Calculated properties

Zn3Al [Pm-3m] | MS0 | D(E) averaged from about 0.2 eV below to about 0.2 eV above E_F: 0.283 states/eV per atom | average v_F: 13.97 10⁵ m/s